Computed values

formula	space group	system	functional	remark	formation enthalpy [eV per atom]
KCuCdS₂	I-4m2	-	MACE-MPA-0 (machine-learned potential)	-	-0.64
MgZnS₂	P3m1	-	DFT-PBEsol	-	-1.11
Al3P2As	Cm	-	MACE-MPA-0 (machine-learned potential)	-	-0.57
MnBi₂Te₄	-	2D sheet	PET-OMat-S+D3(BJ) (machine-learned potential)	-	-0.15
Na2TaNbO6	R3	-	MS2	doubtful: it includes the strain energy of another functional's geometry	-2.71
PtTeSe	P3m1	-	DFT-PBEsol	-	-0.41
NaSbSe₂	Pmmn	-	DFT-r2SCAN	-	-0.72
CuAgIn2S4	P-4m2	1 + 1 superlattice	DFT (LDA)	-	-0.57
SnGeTeSe	Cm	2 + 2 superlattice	DFT-PBE	-	-0.24
Cd₂Hg₂Zn₂Se₃S₃	Pm	1 + 1 superlattice	DFT-PBEsol	-	-0.47
KNaTaNbO₆	R3	2 + 2 superlattice	SevenNet-l3i5 (machine-learned potential)	-	-2.54
Ni₃SeS	R3	1 + 1 superlattice	DFT-PBEsol	-	-0.39
monoclinic YHO₂	-	-	DFT-PBE	doubtful: it includes the strain energy of another functional's geometry	-2.66
OsAsP	P2₁2₁2	2 + 2 superlattice	PET-OMat-S (machine-learned potential)	-	-0.32
HfTaNb2C4	P-6m2	1 + 1 superlattice	MACE-MPA-0 (machine-learned potential)	-	-0.50
GaSbSe₃	Cc	-	MACE-MPA-0 (machine-learned potential)	-	-0.38
SrGa₂	I4₁/amd	-	DFT-PBE	-	-0.47
Sr₆SnGeO₂	Pmma	2 + 2 superlattice	PBE+D3	-	-1.50
Na2Bi2S3Te	Cm	-	DFT (LDA)	-	-0.72
CdZnSeS	P3m1	-	DFT-PBEsol	-	-0.62
Ti₄AlGaC₂	P-3m1	2 + 2 superlattice	RPBE	doubtful: it includes the strain energy of another functional's geometry	-0.74
Hf₂PtAl	Pmmm	-	DFT-PBEsol	-	-0.66
TaNbSeSTe₂	P3m1	2 + 2 superlattice	rev-vdW-DF2	-	-0.68
Ag₃Au₃InSn	P3m1	2 + 2 superlattice	PET-OMAD-S (machine-learned potential)	-	-0.08